Computed values

r2SCAN+rVV10 run on Ti3Co2Ru2Al (C2/m) (remark: doubtful: it includes the strain energy of another functional's geometry) finished: mixing energy relative to Ti3Ru4Al and Ti3Co4Al in the I4/mmm structure = 22.27 meV per atom